Calculated properties

r²SCAN+rVV10 gives Y3GeTaCl5 (space group I-4m2, No. 119) (remark: the magnetic order is undecided) a largest atomic moment of 0.63 μB, a magnetisation of 0.00 T, a size of the spin polarisation at Fermi level of 0.00 % and a lead of parallel spins over the best other order of -4 meV per magnetic atom.